compound & system & theory & remark & static dielectric constant \\
\hline
spinel Y₂CdS₄ & +1.5% equibiaxial strain in (001) & DFT (PBEsol) & doubtful & 15 \\